DFT results

Crystal  Space group  Functional  Result
BaMnGaF₇  C2/c, monoclinic  r²SCAN+SOC  magnetic anisotropy constant 0.0093 MJ/m³; magnetic anisotropy energy 0.0078 meV per magnetic atom
Rh2AuIn4  R-3m  r²SCAN  field gradient Vzz (Au) -40.6 ×10²¹ V/m²; field gradient's asymmetry (Au) 0.00; quadrupole coupling size (Au) 537 MHz; highest NQR line (Au) 268 MHz